DFT results

Compound & Space group & Theory & Result \\
\hline
Nb$_2$NiRh$_2$ & C2/m, monoclinic & r2SCAN meta-GGA & interband ε$_2$ at 3 eV 24; interband ε$_2$ at 5 eV 11 \\
SrCaAg$_2$Bi$_2$ & P-3m1, trigonal & r2SCAN+rVV10 & interband ε$_2$ at 0.5 eV 5.5; interband ε$_2$ at 0.75 eV 5.4; interband ε$_2$ at 1 eV 6.2; interband ε$_2$ at 1.25 eV 6.9; interband ε$_2$ at 1.5 eV 7.2; interband ε$_2$ at 2 eV 19 \\
Y$_6$Mg$_5$Al & Cmmm, orthorhombic & r2SCAN meta-GGA & interband ε$_2$ at 0.5 eV 34; interband ε$_2$ at 0.75 eV 20; interband ε$_2$ at 1 eV 17; interband ε$_2$ at 1.25 eV 19; interband ε$_2$ at 1.5 eV 23; interband ε$_2$ at 2 eV 19 \\
α-Hf & - & r2SCAN meta-GGA & interband ε$_2$ at 0.5 eV 5.8; interband ε$_2$ at 0.75 eV 28; interband ε$_2$ at 1 eV 46; interband ε$_2$ at 1.25 eV 29; interband ε$_2$ at 1.5 eV 24; interband ε$_2$ at 2 eV 26 \\
Mg$_{14}$SnSb & P-6m2, hexagonal & r2SCAN meta-GGA & interband ε$_2$ at 0.5 eV 105; interband ε$_2$ at 0.75 eV 103; interband ε$_2$ at 1 eV 85; interband ε$_2$ at 1.25 eV 56; interband ε$_2$ at 1.5 eV 46; interband ε$_2$ at 2 eV 21 \\
Hf2TaSn & P4/mmm & r2SCAN meta-GGA & interband ε$_2$ at 0.5 eV 32; interband ε$_2$ at 0.75 eV 34; interband ε$_2$ at 1 eV 27; interband ε$_2$ at 1.25 eV 26; interband ε$_2$ at 1.5 eV 28; interband ε$_2$ at 2 eV 19 \\
Y$_6$Cu$_5$Ag & Cmmm, orthorhombic & r2SCAN meta-GGA & interband ε$_2$ at 0.5 eV 48; interband ε$_2$ at 0.75 eV 49; interband ε$_2$ at 1 eV 33; interband ε$_2$ at 1.25 eV 13; interband ε$_2$ at 1.5 eV 6.8; interband ε$_2$ at 2 eV 5.4 \\
β-CuSe & - & r2SCAN+rVV10 & interband ε$_2$ at 3 eV 3.6; interband ε$_2$ at 5 eV 7.5 \\
V$_4$ZnGaC$_2$ & P-6m2, hexagonal & r2SCAN meta-GGA & interband ε$_2$ at 0.5 eV 53; interband ε$_2$ at 0.75 eV 41; interband ε$_2$ at 1 eV 39; interband ε$_2$ at 1.25 eV 29; interband ε$_2$ at 1.5 eV 22; interband ε$_2$ at 2 eV 19 \\
InSn$_3$ & Immm, orthorhombic & r2SCAN meta-GGA & interband ε$_2$ at 3 eV 6.2; interband ε$_2$ at 5 eV 3.0 \\
Sr$_8$Ag & I4/mmm, tetragonal & r2SCAN meta-GGA & interband ε$_2$ at 3 eV 2.6; interband ε$_2$ at 5 eV 1.8 \\
Au$_2$GaGe & R3m, rhombohedral & r2SCAN meta-GGA & interband ε$_2$ at 0.5 eV 77; interband ε$_2$ at 0.75 eV 66; interband ε$_2$ at 1 eV 57; interband ε$_2$ at 1.25 eV 59; interband ε$_2$ at 1.5 eV 43; interband ε$_2$ at 2 eV 18 \\
CrAgAl2 & P4/mmm & r2SCAN meta-GGA & interband ε$_2$ at 3 eV 15; interband ε$_2$ at 5 eV 8.7 \\
La3Fe2Si2N3 & I4/mmm & r2SCAN meta-GGA & interband ε$_2$ at 3 eV 9.0; interband ε$_2$ at 5 eV 6.0 \\
La$_2$AuC$_2$ & C2/c, monoclinic & r2SCAN meta-GGA & interband ε$_2$ at 3 eV 3.9; interband ε$_2$ at 5 eV 7.8 \\
ThZn$_3$Ga & I4mm, tetragonal & r2SCAN meta-GGA & interband ε$_2$ at 0.5 eV 29; interband ε$_2$ at 0.75 eV 26; interband ε$_2$ at 1 eV 31; interband ε$_2$ at 1.25 eV 32; interband ε$_2$ at 1.5 eV 30; interband ε$_2$ at 2 eV 26 \\